formula & symmetry & theory & ΔE$_{f}$ [eV per atom] \\
\hline
γ-chlorpropamide (C$_{10}$H$_{13}$ClN$_{2}$O$_{3}$S) & - & r2SCAN+rVV10 & -0.29 \\
Ag2Ni2SbO6 & C2/m & r2SCAN+U & -1.04 \\
CoRe$_{2}$O$_{8}$·4H$_{2}$O & P$\bar{1}$ & r2SCAN+U+rVV10 & -1.40 \\
Ta4NbRh & Cmmm & DFT (r2SCAN) & -0.24 \\
CsMnPuF$_{6}$ (cesium manganese plutonium fluoride) & P312 & r2SCAN+U & -3.43 \\
C$_{12}$H$_{12}$ClNO$_{3}$ & P$\bar{1}$ & r2SCAN+rVV10 & -0.26 \\
In$_{9}$Ga$_{2}$Sn intermetallic & P4/mmm & DFT (r2SCAN) & 0.06 \\
FeAl$_{5}$ intermetallic & I4/mcm & DFT (r2SCAN) & -0.10 \\